Simulation summary

IGZO in P2/m, oxygen-site selenium (Se<sub>O</sub>), Ga and Zn ordered in rows, charge +1, spin 1/2, on the O site with 2 Ga and 2 Zn at a mean 2.03 Å, about Cs symmetry, nucleus: Se with 2 Ga at 2.33 Å and 2 Zn at 2.35 to 2.51 Å, part of the defect and with the most spin | r²SCAN on HSE06 geometries (remark: this charge is never the stable one; the isotropic part lacks core polarization; in a test radical the isotropic part was over 25% off the all-electron value) | A<sub>iso</sub>(⁷⁷Se) 127 MHz | axial part b of the ⁷⁷Se hyperfine interaction (A∥ = a<sub>iso</sub> + 2b) 297 MHz